Simulation summary

Formula	Case	Method	Remark	E$_{ad}$ of P with μ_P = E(PH$_{3}$) − (3/2) E(H$_{2}$) (gas-phase molecules, negative if exothermic) [eV]
atomic P adsorbate on the NiSi (010) facet terminated by both Ni and Si	axes b < a < c, 1.7 P atoms/nm², most stable site	rev-vdW-DF2	this method missed its lab check on pure metals	-1.43